Simulation summary

We ran r2SCAN meta-GGA on a Pd substitutional on Si in α-quartz silica (P3_221) and found that its Q_Bader(Pd), q = -4 is 0.12 e.